Formula; Space group; Case; Functional; Remark; Vertical emission energy for radiative hole capture at charge state -1 [eV]
monoclinic HfO2; P21/c; F on O's site next to Ti on Hf's site, on the O site with 3 Hf neighbours at a mean 2.08 Å, net spin 1 μB at charge 0 and 2 μB at charge -1; HSE06; "the host also self-traps holes; such energies were too low in their lab check"; 3.96